DFT results

## beta-Ga2O3 [C2/m], Be on Ga's site next to Cl on O's site, charge +1, spin 1/2, on the Ga site with 4 O at a mean 1.84 Å and the O site with 3 Ga at a mean 1.91 Å, about C1 symmetry, nucleus: Be with 3 O at 1.57 to 1.68 Å and 1 Cl at 2.15 Å, part of the defect, 1.68 Å from the atom with the most spin
PBEsol on HSE06 geometries results
A_iso(⁹Be): 2.12 MHz
axial component b of the beryllium-9 hyperfine tensor (A∥ = A_iso + 2b): -0.84 MHz
⁹Be nuclear quadrupolar coupling constant CQ: 1.40 MHz
Voronoi spin population of the atom: -0.004 electrons